| Crystal | Symmetry | Case | Method | Remark | Result | observed |
|---|---|---|---|---|---|---|
| 3R-molybdenum(IV) selenide | - | two-dimensional crystal, number of layers: 1 | PBE+D3(BJ) | - | formation enthalpy -0.58 eV/atom | - |
| In<sub>2</sub>TeSe | R3m | - | PBE+D4 | - | formation enthalpy -0.36 eV/atom | - |
| MgZnSe2 | - | (11-20) film, about 8 Å thick ({110} on the underlying cubic axes) | PW91 | - | VBM depth below vacuum 5.99 eV | - |
| HfZrC<sub>2</sub> | Pmmn | neutral missing zirconium atom (v<sub>Zr</sub>), cell size N<sub>atoms</sub> = 32 | DFT (LDA) | - | density of electronic states g(E) within roughly 0.4 eV on either side of the Fermi level 0.256 states/eV per atom | - |
| TaNbC<sub>2</sub> | R-3m | nitrogen incorporated on the carbon sublattice (N<sub>C</sub>), substitution level 1/14 | WC | - | density of electronic states g(E) within roughly 0.4 eV on either side of the Fermi level 0.332 states/eV per atom | - |
| TaNb<sub>3</sub>P<sub>4</sub> | C2 | - | revPBE | doubtful | calculated energy of the lowest unoccupied state relative to the highest occupied state 0.118 eV | - |
| (100) Ga<sub>2</sub>AlNAs<sub>2</sub> surface | I-4m2 | slab thickness = 7.6 Å | DFT-r2SCAN | doubtful: so small a gap may close between the k-points | calculated bandgap 0.06 eV | - |
| (001) zirconium titanate surface | P2/c | slab thickness = 7.6 Å | DFT-PBEsol | - | average nearest-neighbor distance 1.927 Å; height difference between the highest and lowest nuclei in the film 6.080 Å; minimum distance between any two atoms 1.800 Å | - |
| Ti<sub>2</sub>GaAl | Pmmm | - | PET-OMAD-S (machine-learned potential) | - | min. optical phonon freq. at Γ (imag. as negative) 144.3 cm^-1 | - |
| Li<sub>4</sub>Sn<sub>3</sub>GeN<sub>4</sub>O<sub>4</sub> | P1 | - | HSE06@PBE | - | calculated bandgap 3.21 eV | - |
| NbMoTe<sub>4</sub> | P-6m2 | - | rVV10 | - | density of electronic states g(E) within roughly 0.4 eV on either side of the Fermi level 0.474 states/eV per atom | - |
| delta-molybdenum mononitride | P6<sub>3</sub>mc | titanium incorporated on the molybdenum sublattice (Ti<sub>Mo</sub>) (site 1 of 2), substitution level 1/16 | DFT-r2SCAN | doubtful: the cells may differ in a second way, such as a distortion that only some of them made, so their differences needn't come from the stated change | substitutional energy -2.58 eV | - |
| ScTiB<sub>4</sub> | Immm | - | DFT-PBE | - | avg. distance from Sc to its 12 NNs 2.456 Å | - |
| (10-10) SiAl<sub>2</sub> surface | P-3m1 | slab thickness = 12.3 Å | PW91 | - | density of electronic states g(E) within roughly 0.2 eV on either side of the Fermi level 0.472 states/eV per atom | - |
| (11-20) Ga<sub>3</sub>AlP<sub>3</sub>As surface | R3m | slab thickness = 9.7 Å | SCAN | - | conduction band minimum below the vacuum level 4.43 eV | - |
| Te<sub>5</sub>Se | C2 | bismuth incorporated on the selenium sublattice (Bi<sub>Se</sub>), substitution level 1/6 | SevenNet-l3i5+D3(BJ) (machine-learned potential) | - | substitutional energy -0.29 eV | - |
| Au3SbS3 | R3c | - | SevenNet-l3i5 (machine-learned potential) | - | formation enthalpy -0.11 eV/atom | - |
| cubic SrSnO3 | Pm-3m | - | DFT-PBE | - | double refraction (n<sub>e</sub> − n<sub>o</sub>) 0.000 | - |
| HfTi<sub>7</sub>Si<sub>8</sub> | Pm | neutral hydrogen at an interstitial site (H<sub>i</sub>), cell size N<sub>atoms</sub> = 32 | DFT-PBE | - | density of electronic states g(E) within roughly 0.4 eV on either side of the Fermi level 0.402 states/eV per atom | - |
| Ag2Cd | Immm | (001) surface, 9.0 Å film | DFT-PBEsol | - | density of electronic states g(E) within roughly 0.2 eV on either side of the Fermi level 0.280 states/eV per atom | - |
| AlAs | - | (10-10) film, about 14 Å thick, with N for the outermost As | DFT-PBE | - | VBM depth below vacuum 4.72 eV | - |
| (110) YScN<sub>2</sub> surface | P4/mmm | slab thickness = 9.4 Å | DFT-PBEsol | - | electron work function 3.17 eV | - |
| β-beryllium monoxide | - | neutral missing oxygen atom (v<sub>O</sub>), cell size N<sub>atoms</sub> = 32 | r²SCAN+rVV10 | - | calculated widest gap in the density of states around E<sub>F</sub> 5.064 eV; calculated energy of the lowest unoccupied state relative to the highest occupied state 5.064 eV | undoped BeO (P63mc): band gap = 10.6 eV |
| (101) copper monoxide surface | P4<sub>2</sub>/mmc | slab thickness = 12.8 Å | DFT-r2SCAN | - | electron work function 5.42 eV | CuO (C2/c): work function = 5.34 eV (photoelectric threshold of semiconductor, surface possibly not fully clean) |